{"formula": "orthorhombic Ga₃PAs₂", "sg": "Imm2", "xc": "PBEsol", "unit-cell edge length a [Å]": 3.952, "lattice parameter b [Å]": 11.85, "lattice parameter c [Å]": 5.579, "volumetric mass density [g/cc]": 4.960, "mean nearest-neighbour distance [Å]": 2.388}
{"formula": "orthorhombic Ge₃Si₅", "sg": "Pmm2", "case": "(001)-plane biaxial strain: +3%", "xc": "PBEsol", "unit-cell edge length a [Å]": 4.028, "lattice parameter b [Å]": 8.052, "lattice parameter c [Å]": 5.383, "volumetric mass density [g/cc]": 3.408, "mean nearest-neighbour distance [Å]": 2.408, "min. Ge–1NN distance [Å]": 2.428}
{"formula": "Tm3CoAl10", "sg": "Pmmm", "xc": "PBE", "unit-cell edge length a [Å]": 3.914, "lattice parameter b [Å]": 4.281, "lattice parameter c [Å]": 16.14}
{"formula": "tetragonal Ba₂HfNbO₆ (barium hafnium niobium oxide)", "sg": "P4/mmm", "xc": "PBEsol", "unit-cell edge length a [Å]": 4.117, "lattice parameter c [Å]": 8.246, "volumetric mass density [g/cc]": 7.629, "mean nearest-neighbour distance [Å]": 2.219, "min. Nb–1NN distance [Å]": 2.033, "longest center-to-vertex distance in the Nb coordination polyhedron [Å]": 2.058}
{"formula": "Na7Co3V2O12", "sg": "C2", "xc": "PBE+U", "unit-cell edge length a [Å]": 5.236, "lattice parameter b [Å]": 9.376, "lattice parameter c [Å]": 10.91, "angle between the a and c axes of the conventional cell [°]": 99.90}
{"formula": "trigonal SnSi₃C₄", "sg": "P3m1", "case": "(0001)-plane biaxial strain: +2.25%", "xc": "PBE", "unit-cell edge length a [Å]": 3.289, "lattice parameter c [Å]": 10.56, "volumetric mass density [g/cc]": 4.213, "mean nearest-neighbour distance [Å]": 1.928, "min. Si–1NN distance [Å]": 1.866, "longest center-to-vertex distance in the Si coordination polyhedron [Å]": 1.993}
{"formula": "Ag2TeO3", "sg": "C2/m", "xc": "PBEsol", "unit-cell edge length a [Å]": 11.56, "lattice parameter b [Å]": 6.138, "lattice parameter c [Å]": 7.460, "volumetric mass density [g/cc]": 5.906, "mean nearest-neighbour distance [Å]": 2.015, "angle between the a and c axes of the conventional cell [°]": 123.7}
{"formula": "rhombohedral ZrTa₃AlC₅ (zirconium tantalum aluminum carbide)", "sg": "R3m", "case": "-1.5% uniaxial deformation along [0001]", "xc": "LDA", "unit-cell edge length a [Å]": 3.148, "lattice parameter c [Å]": 37.75, "volumetric mass density [g/cc]": 11.09, "mean nearest-neighbour distance [Å]": 2.198, "min. Ta–1NN distance [Å]": 2.188, "longest center-to-vertex distance in the Ta coordination polyhedron [Å]": 2.211}
{"formula": "Ga₄SeS₅", "case": "two-dimensional (2D) nanosheet", "xc": "PBE", "unit-cell edge length a [Å]": 3.570}
{"formula": "hexagonal InGaSe₂ (indium gallium selenide)", "sg": "P-6m2", "xc": "PBE+D3(BJ)", "unit-cell edge length a [Å]": 3.896, "lattice parameter c [Å]": 16.37, "volumetric mass density [g/cc]": 5.288, "mean nearest-neighbour distance [Å]": 2.557}
{"formula": "trigonal intermetallic Au₂Cu", "sg": "P-3m1", "case": "(0001)-plane biaxial strain: +0.75%", "xc": "PBE", "unit-cell edge length a [Å]": 2.915, "lattice parameter c [Å]": 6.641, "volumetric mass density [g/cc]": 15.54, "mean nearest-neighbour distance [Å]": 2.681, "min. Au–1NN distance [Å]": 2.681, "longest center-to-vertex distance in the Au coordination polyhedron [Å]": 2.987}
{"formula": "trigonal TiSi₄C₅", "sg": "P3m1", "xc": "PBEsol", "unit-cell edge length a [Å]": 3.112, "lattice parameter c [Å]": 12.92, "volumetric mass density [g/cc]": 3.375, "mean nearest-neighbour distance [Å]": 1.901}